DFT results

## β-Si₃N₄(0001) slab covered with 6.0 F/nm² and 6.0 NH/nm², etch step (*N)2(*NH)SiF + CH3F(g) → (*N)2SiF2 + *NH(CH3) (CH3F breaking the Si-N back bond (to *NH)), computational cell spanning 1.50 nm² in the surface plane
transition-state theory on RPBE//r2SCAN+rVV10 results
remark: r2SCAN+rVV10 missed its lab check on barriers; a lower path may exist
log10 of the rate of crossing the barrier in s⁻¹ (from the gas at 1 Torr, per free site, 25 °C): -68.2
log10 of the rate of crossing the barrier in s⁻¹ (from the gas at 1 Torr, per free site, 250 °C): -38.4
log10 of the rate of crossing the barrier in s⁻¹ (from the gas at 1 Torr, per free site, 600 °C): -22.3

## SiBCN (amorphous, 8 at% H, model formula Si₂₈B₂₄N₅₄C₈H₁₀), reaction Si-C + H2 → Si-H + H-C of one molecule with one Si-C bond, at one 1.82 Å bond picked for a low transition state, with the attacked Si bonded to 3 N and 1 C, and the leaving C to 1 B and 2 Si at angles of 106° and 133° to the bond, at the transition state
r2SCAN+rVV10 results
remark: the glass is a bond-switching model; other bonds change too; the attacked bond doesn't fully break
imaginary wavenumber with the rest of the glass held still: 1322 cm-1
distance from the attacked Si to the leaving C: 1.89 Å
distance from the attacked Si to the molecule's attacking H: 1.92 Å
distance from the molecule's attacking H to the transferred H: 1.16 Å
distance from the leaving C to the transferred H: 1.34 Å

## Co (space group P6₃/mmc, #194), randomly distributed substitutional P on Co sites, 6.2 per 100 host sites, ferromagnetic initial configuration
LDA on PBEsol geometries results
density of states at the Fermi level: 0.93 states/(eV atom)

## m-ZrO₂ (001) slab in vacuum (P21/c, 6 cation layers), after adsorption of 1 HCl per 27 Å² on each of the two surfaces
r2SCAN+rVV10 results
remark: not checked against measurements; sensitive to the arrangement of H
spacing between cation layers 1 and 2 (counted from the face with the higher vacuum level): 2.574 Å
spacing between cation layers 2 and 3 (counted from the face with the higher vacuum level): 2.603 Å
spacing between cation layers 3 and 4 (counted from the face with the higher vacuum level): 2.600 Å
spacing between cation layers 4 and 5 (counted from the face with the higher vacuum level): 2.601 Å
spacing between cation layers 5 and 6 (counted from the face with the higher vacuum level): 2.573 Å

## a-InGaZnO (In:Ga:Zn = 5:1:6), In atom (bonded to 4 O; 3.77 Å from the defect) at interstitial H (charge +1; as a hydroxyl; nearest metals In at 2.5 Å, In at 2.7 Å, In at 2.7 Å, Zn at 2.8 Å and Zn at 3.0 Å)
r2SCAN results
remark: such values missed their lab check, which had only other elements; a learned potential made the glass
quadrupole coupling C_Q of ¹¹⁵In: 307 MHz
field-gradient asymmetry η: 0.77

## CH₃NC(CH₃)NCH₂ on Co/Si-terminated CoSi(100) in the presence of preadsorbed SiCl (6.8 × 10¹⁴ cm⁻²), 1.17 nm² of surface per periodic cell
rev-vdW-DF2 results
remark: this method missed its lab check on clean surfaces; the layer rearranges into a higher form than its reference, and a lower one may exist; an adsorbed state may be short-lived; the layer has a lower arrangement that the search missed
adsorption energy (negative if bound): -1.90 eV
change in adsorption energy from the clean surface (positive if weaker): 1.22 eV

## ordered Hf₀.₅Zr₀.₅O₂ (space group Pc, #7), vacancy-fluorine pair (V_{O}–F_{O}), polar orthorhombic polymorph, Hf/Zr ordered on alternate (001) planes, net charge +1, on O sites with coordination shells [2 Hf at 2.12–2.24 Å + 2 Zr at 2.15–2.26 Å] and [2 Hf at 2.04–2.13 Å + 1 Zr at 2.17 Å]
r2SCAN results
Bader charge of Hf (one atom 1.3 Å from the defect's centre): 2.33 e
Bader charge of O (one atom 1.9 Å from the defect's centre): -1.36 e
Bader charge of O (one atom 2.2 Å from the defect's centre): -1.33 e
Bader charge of O (one atom 2.7 Å from the defect's centre): -1.32 e
Bader charge of Hf (one atom 2.9 Å from the defect's centre): 2.66 e
Bader charge of Zr (one atom 2.9 Å from the defect's centre): 2.54 e

## 4H-SiC (space group P63mc), interstitial Ti, net spin 3 μB at charge +1 and 2 μB at charge 0
HISS results
remark: the spin is unsure; this method missed its lab check
transition level above valence band (+1/0): 3.33 eV
transition level below conduction band (+1/0): 0.35 eV

## amorphous SiO₂ with 4.1 OH per 100 Å² of surface, reaction [C2H3O2]* + Ru(chd)(CO)3 → [C2H3O2]Ru(chd)(CO)2* + CO (Ru(chd)(CO)3 = tricarbonyl(1,3-cyclohexadiene)ruthenium) at a full inhibitor layer of acetic acid (bound by AcOH + OH* → C2H3O2* + H2O; 3.4 per nm²), less one molecule per cell,, 1.45 nm² slab cell, gas phase at 10 Pa
transition-state theory on rev-vdW-DF2//r2SCAN+rVV10 results
remark: not checked against measurements; from a constrained structure, not a true saddle; one patch of a glass that a learned potential made; the slab has a lower form; with estimated vibrations
log10 of the net rate per site in s⁻¹, ignoring competing reactions (150 °C): -14.5
log10 of the net rate per site in s⁻¹, ignoring competing reactions (250 °C): -11.7
log10 of the net rate per site in s⁻¹, ignoring competing reactions (350 °C): -9.8

## H(ads) on Mo(321)
r2SCAN+rVV10//rev-vdW-DF2 results
remark: the same calculation in rev-vdW-DF2 missed its lab check
formation energy (against H2(g)): -0.90 eV

## AsIn, substitutional antimony on the indium site, N_defect = 1e20 cm^-3, charge state +2, free-carrier scattering omitted
HSE06 (partly with r2SCAN force constants) + T-matrix and Boltzmann transport results
remark: the same calculation in r2SCAN missed its lab check on dopants that give free carriers; the defect's scattering is probably a little low
reduction of the lattice thermal conductivity at 300 K: 19 %
added thermal resistivity at 300 K: 8.8 m K/kW

## bare Ru(0001) slab, reaction HfCp2Cl2 → C10H9Cl2Hf* + H* (by C-H scission; HfCp2Cl2 = dichlorobis(cyclopentadienyl)hafnium) at a full inhibitor layer of butanethiol (bound by BuSH → C4H9S* + ½ H2; 5.7 per nm²), 1.57 nm² slab cell, gas phase at 10 Pa
transition-state theory on optB88-vdW//r2SCAN+rVV10 results
remark: not checked against measurements; a surface atom is drawn up, over an unknown barrier; from a constrained structure, not a true saddle; the inhibitors move aside, over an unknown barrier; with estimated vibrations
log10 of the rate constant of the reaction from the adsorbed state in s⁻¹ (250 °C): -51.7